DFT results

r²SCAN gives the 15 non-hydroxyl O atoms (those within 4 Å of the defect) at interstitial H (charge +1; as a hydroxyl; nearest metals Ga at 2.4 Å, Ga at 2.6 Å, Ga at 2.6 Å, Ga at 2.8 Å and Ga at 3.4 Å) in amorphous ternary oxide containing gallium and zinc in a mole ratio of 5 to 1 (remark: not checked against measurements; a learned potential made the glass; includes a lasting rearrangement of the glass; without the cell's charged background, about 0.2 eV higher per unit of positive charge) a mean initial-state O 1s binding-energy shift (relative to the same atoms without the defect) of 0.23 eV.
r²SCAN+rVV10 gives the reaction Mo(PhEt)2 → C16H19Mo* + H* (by C-H scission; Mo(PhEt)2 = bis(ethylbenzene)molybdenum) on bare Mo(110) surface (1.12 nm² cell) (remark: this method missed its lab check on barriers; a lower path may exist; crowded by its periodic images; the adsorbed molecule has a nearly broken bond) an activation barrier (from the adsorbed state) of 0.48 eV.
ωB97M-V/SMD//B3LYP-D4 gives the rupture of the Nb–N bond of NbO(OH)2-NHNbO(OH)2 (a molecular model of the oxidised surface of niobium nitride) by the HF2⁻ anion in water (3 additional explicit water molecules, 1 M etchant, pathway in which the metal first binds the incoming group) (remark: this method missed its lab check; includes the metal's uptake of water; the metal may hold too few waters; forms with a further bridge, which can be much lower, were left out) an electronic energy of the reactant complex relative to the separated reactants of -135.0 kJ/mol, an electronic energy of the first transition state relative to the separated reactants (Nb-F forms) of -106.2 kJ/mol, an electronic energy of the first intermediate relative to the separated reactants (with the bond whole and a new group other than water on the metal) of -197.8 kJ/mol, an electronic energy of the second transition state relative to the separated reactants (Nb-F forms) of -188.1 kJ/mol, an electronic energy of the second intermediate relative to the separated reactants (with the bond whole and a new group other than water on the metal) of -208.7 kJ/mol and an electronic energy of the product complex relative to the separated reactants of -225.5 kJ/mol.
transition-state theory with Eckart tunneling on CCSD(T)//ωB97X-D3(BJ) gives the gas-phase oxidative addition of NH3 to PtCl2(CO) to form PtH(NH2)Cl2(CO) (remark: the same calculation in ωB97M-V missed its lab check on rates; may be far slower at low pressure; the pair may be trapped as a complex; its basis overbinds saddles with such heavy atoms, so the barrier is probably too low) a log10 of the rate constant in cm³ molecule⁻¹ s⁻¹ (100 °C, high-pressure limit) of -19.1, a log10 of the rate constant in cm³ molecule⁻¹ s⁻¹ (200 °C, high-pressure limit) of -18.0, a log10 of the rate constant in cm³ molecule⁻¹ s⁻¹ (300 °C, high-pressure limit) of -17.1 and a log10 of the rate constant in cm³ molecule⁻¹ s⁻¹ (400 °C, high-pressure limit) of -16.5.
r²SCAN predicts that an O atom (bonded to 1 In, 1 Ga and 2 Zn at 1.88 to 2.27 Å) in amorphous InGaZnO4 (cooled at 3 K/ps) (defect-free, quenched sample 7) (remark: such values missed their lab check; a learned potential made the glass) has a quadrupole coupling C_Q of ¹⁷O of -2.94 MHz and a field-gradient asymmetry η of 0.28.
r²SCAN + Landauer transport predicts that Al_Ni at the 35.4° Σ27 (1 -4 1)/(-11 -4 5) asymmetric GB in NiAl (CsCl structure) (lowest arrangement found, 1.92 antisite atoms per nm²) (remark: this method missed its lab check on pure metals' clean boundaries; includes any change in the boundary's own structure) has a specific resistance added to the clean boundary's of -0.018 fΩ m².
CCSD(T)//ωB97X-D3(BJ) gives gas-phase RuO$_{2}$Br fragmenting into RuO$_{2}$ and atomic bromine (remark: not checked against measurements; some of this molecule's thresholds have a large triples correction) a bond dissociation energy at 0 K of 2.82 eV.
a collision-limit estimate on CCSD(T)//PBE0-D3(BJ) predicts that the gas-phase reaction HfCpH3 → HfCpH2 + H (remark: not checked against measurements) has a log10 of an upper bound on the high-pressure rate constant in s⁻¹ (200 °C) of -18.6, a log10 of an upper bound on the high-pressure rate constant in s⁻¹ (300 °C) of -12.2 and a log10 of an upper bound on the high-pressure rate constant in s⁻¹ (400 °C) of -7.7.
ωB97M-V//ωB97X-D3(BJ) predicts that gaseous Zn(O2CH)2 (name: bis(formato)zinc) (remark: not checked against measurements) has a vertical ionization energy of 11.51 eV, an adiabatic ionization energy (the cation is rearranged) of 10.53 eV, an adiabatic electron affinity (the anion is rearranged) of 0.71 eV and an anion vertical detachment energy (the anion is rearranged) of 2.34 eV.
ωB97M-V/C-PCM//B3LYP-D4 gives aqueous-phase Ge–O bond scission via O-attack of NH$_{2}$OH on the GeO$_{2}$ model cluster Ge(OH)$_{3}$-OGe(OH)$_{3}$ (3 further explicit waters, etchant at 1 mol/L, associative path) (remark: this method missed its lab check) a Gibbs energy barrier at 25 °C (largest rise from the reactants or any minimum reached first) of 54.9 kJ/mol and a log10 of the Eyring rate per bond in s⁻¹ (25 °C, 1 mol/L of etchant) of 3.2.
r²SCAN on r²SCAN+rVV10 geometries gives reacted XeF2 (split into Xe (with no bond to the surface), CH3F (with CH3 from the slab, with no bond to the surface) and F (on Si)) on non-crystalline SiO$_{2}$ carrying 4.1 Si-CH$_{3}$ terminations per nm² of surface (coverage 0.69 per nm²) (remark: one small patch, and a learned potential made the glass; other products may be lower) a shift of the vacuum level by the adsorbate (relative to the adsorbate-free surface) of 0.28 eV.
PBEsol ΔSCF on HSE06 geometries predicts that an O atom (bonded to 2 Si at 1.66 to 1.87 Å with an angle of 118°; 2.8 Å from the defect's centre; 1.3 Å into the amorphous SiO2 from the Si/SiO2 interface at the channel's upper face) at a Si dangling bond (backed by three Si) (charge -1; 0.5 Å into the Si from the Si/SiO2 interface at the channel's upper face) in a stack of HfO$_{2}$/nitrided SiO$_{2}$/Si(001) (remark: atoms' shifts narrowly missed their lab check; one small model of the interface) has a core-level O 1s binding-energy shift (relative to the mean line inside the amorphous SiO2 on the channel's upper face without the defect) of -2.35 eV, an initial-state part of the O 1s shift (relative to the mean line inside the amorphous SiO2 on the channel's upper face without the defect) of -0.93 eV and a final-state (screening) part of the O 1s shift (relative to the mean line inside the amorphous SiO2 on the channel's upper face without the defect) of -1.42 eV.
RPBE ΔSCF on r²SCAN+rVV10 geometries gives a surface Ru atom (bonded to 6 Al and 4 Ru, and to S of the adsorbate; 0.1 Å above the adsorbate-free surface's top heavy atom; one of 2 alike) beside adsorbed atomic S on bare, unpassivated (110) RuAl (coverage 1.00 per nm²) (remark: its lab check passed, but had no case like this; its calibration, in a metal, may not carry over) a core-level Ru 3d5/2 binding energy (from the Fermi level, calibrated to one measured line) of 279.00 eV.
r²SCAN gives an O atom (bonded to 1 In and 3 Zn; 3.74 Å from the defect) at interstitial H (charge +1; as a hydroxyl; nearest metals Zn at 2.3 Å, Zn at 2.5 Å, Ga at 2.5 Å, In at 2.9 Å and Ga at 3.0 Å) in amorphous In-Ga-Zn-O (In:Ga:Zn = 1:1:2) (remark: not checked against measurements; a learned potential made the glass; without the cell's charged background, about 0.2 eV higher per unit of positive charge; with the core hole its sign may differ) an initial-state O 1s binding-energy shift (relative to its element's mean in the defect-free film) of 0.51 eV and an initial-state O 1s binding-energy shift (relative to the same atom without the defect) of 0.50 eV.
LAK on r²SCAN geometries gives an O atom (neighbours Ga at 1.84 Å (which has 4 O), Ga at 1.84 Å (3 O), Zn at 2.24 Å (6 O); 3.64 Å from the defect) at an O vacancy (charge +1; the missing O was bonded to 2 Ga and 1 Zn; nearest metals Zn at 1.9 Å, Ga at 2.1 Å, Ga at 2.3 Å, Ga at 3.5 Å and Zn at 3.8 Å) in amorphous ternary oxide containing gallium and zinc in a mole ratio of 2 to 1 (remark: a learned potential made the glass; this form is never the stable one in HSE06) a net s spin on the atom (in its PAW sphere) of 0.003 electrons and a net p spin on the atom (in its PAW sphere) of 0.059 electrons.
r²SCAN on r²SCAN+rVV10 geometries predicts that a free-standing (001) film of 6 cation layers cut from monoclinic (P21/c) HfO2 (with 2 HF taken up on each face per 26 Å² cell) (remark: not checked against measurements) has a surface energy (mean of both faces, relative to the crystal and free HF at 0 K) of -0.79 J/m2, an energy relative to the bulk monoclinic (P21/c) phase and free HF at 0 K of -216.9 meV per cation and an energy change from the bare film (per HF taken up, negative if favorable) of -2.105 eV.